Within r2SCAN+rVV10, AgCuSnTe3(101) (P21/m, #11) (Sn-terminated, with Te beneath) is found to have an E_vac − EF of 4.73 eV.
The (100) surface of MgAg2In (Fm-3m) (ending in half a plane of Ag over MgIn) was studied in r2SCAN meta-GGA, where its E_vac − EF equals 4.19 eV.
Within r2SCAN meta-GGA, EuPd2Sb2(001) (P4/nmm, #129) (Eu-terminated, with Sb beneath) is found to have an E_vac − EF of 2.16 eV.
CaIr2O6(010) (Pnma, #62) (CaO2-terminated, with O beneath) was studied in r2SCAN meta-GGA, where its E_vac − EF equals 4.28 eV.
Within r2SCAN meta-GGA, C15 HfZn2(111) (terminated by 3 Zn, with Hf beneath) is found to have an E_vac − EF of 4.71 eV.
Y3Mg2Ir2PtZn(001) (Amm2, #38) (terminated by half a plane of Zn, with 2 Y beneath) was studied in r2SCAN meta-GGA, where its E_vac − EF equals 2.85 eV.
The (01-12) surface of Li2BaMg2Si2 (R-3m) (ending in Li over Mg) was studied in r2SCAN meta-GGA, where its E_vac − EF equals 3.34 eV.
Within r2SCAN meta-GGA, Fe6CoSi(001) (P4/mmm, #123) (terminated by 2 Fe, with FeCo beneath) is found to have an E_vac − EF of 3.81 eV.
brownmillerite-type Ca2MnGaO5(100) (Ima2, #46) (Ca-terminated, with O beneath) was studied in r2SCAN meta-GGA, where its E_vac − EF equals 2.86 eV.
Within r2SCAN meta-GGA, EuCuP(10-12) (P63/mmc, #194) (CuP-terminated, with 2 Eu beneath) is found to have an E_vac − EF of 3.15 eV.
Within r2SCAN meta-GGA, the (100) surface of Ni2TiSn (Fm-3m) (ending in half a plane of Ni over TiSn) is found to have an E_vac − EF of 4.44 eV.
Ba5SrAu5(001) (C2/m, #12) (Ba-terminated, with BaAu beneath) was studied in r2SCAN meta-GGA, where its E_vac − EF equals 2.31 eV.
The (10-10) surface of YScAg2Sn2 (P3m1) (ending in Y (out of YSc) over AgSn) was studied in r2SCAN meta-GGA, where its E_vac − EF equals 2.74 eV.
Within r2SCAN meta-GGA, Sr3Mg4In4(001) (Immm, #71) (SrIn2-terminated, with Sr beneath) is found to have an E_vac − EF of 3.51 eV.
Ti3Pt4Bi2Sb2(101) (I-42m, #121) (terminated by half a plane of Bi, with Pt beneath) was studied in r2SCAN meta-GGA, where its E_vac − EF equals 4.33 eV.
Within r2SCAN meta-GGA, rock salt titanium nitride(110) (TiN-terminated, with TiN beneath) is found to have an E_vac − EF of 2.98 eV. As measured, TiN (Fm-3m) has a work function of 4.5 eV (approximate value).
NiNb3Se6(0001) (P6322, #182) (Ni-terminated, with 3 Se beneath) was studied in r2SCAN meta-GGA, where its E_vac − EF equals 4.14 eV.
Ca4IrGa(110) (C2/c, #15) (CaGa-terminated, with Ca beneath) was studied in r2SCAN meta-GGA, where its E_vac − EF equals 3.17 eV.
Mg5Rh4Au(100) (P4/mmm, #123) (Rh4Au-terminated, with 5 Mg beneath) was studied in r2SCAN meta-GGA, where its E_vac − EF equals 4.41 eV.
The (001) surface of Ho2Au2Sn (P42/mnm) (ending in half a plane of Sn over Au) was studied in r2SCAN meta-GGA, where its E_vac − EF equals 4.12 eV.
The (10-11) surface of Sc4S (R-3m) (ending in Sc over Sc and S) was studied in r2SCAN meta-GGA, where its E_vac − EF equals 2.98 eV.
Within r2SCAN meta-GGA, Ca5Ag2Ga(110) (I4/mcm, #140) (terminated by 2 Ca, with Ca2Ga2 beneath) is found to have an E_vac − EF of 2.87 eV.
Within r2SCAN meta-GGA, rock salt indium arsenide(110) (Fm-3m, #225) (InAs-terminated, with InAs beneath) is found to have an E_vac − EF of 4.74 eV. When InAs (F-43m) is measured, the work function is 4.9 eV (single crystal, (110) face, cleaved facet).
MAX-phase Cr2GaN(10-11) (N-terminated, with Ga beneath) was studied in r2SCAN meta-GGA, where its E_vac − EF equals 4.70 eV.
Within r2SCAN meta-GGA, V2PdC(10-11) (R-3m, #166) (V-terminated, with C beneath) is found to have an E_vac − EF of 3.58 eV.
The (100) surface of Fe3Pt (Fm-3m) (ending in half a plane of Fe over FePt) was studied in r2SCAN meta-GGA, where its E_vac − EF equals 4.04 eV.
Ca3AgAl3Ge2(0001) (P-62m, #189) (Ca3Ag-terminated, with Al3Ge2 beneath) was studied in r2SCAN meta-GGA, where its E_vac − EF equals 3.42 eV.
LaTiGe3(10-11) (P63/mmc, #194) (Ge-terminated, with La beneath) was studied in r2SCAN meta-GGA, where its E_vac − EF equals 3.51 eV.
Nb4V2Si5(010) (Ibam, #72) (NbSi-terminated, with Nb beneath) was studied in r2SCAN meta-GGA, where its E_vac − EF equals 3.79 eV.
Within r2SCAN meta-GGA, DyCr2Si2(101) (I4/mmm, #139) (Cr-terminated, with Si beneath) is found to have an E_vac − EF of 4.11 eV.
The (110) surface of Ba7Al4Sb9 (Pmmn) (ending in Al over Sb) was studied in r2SCAN+rVV10, where its E_vac − EF equals 4.25 eV.
Within r2SCAN meta-GGA, La2Pd4P3(101) (I-4m2, #119) (La-terminated, with Pd, La and P beneath) is found to have an E_vac − EF of 2.87 eV.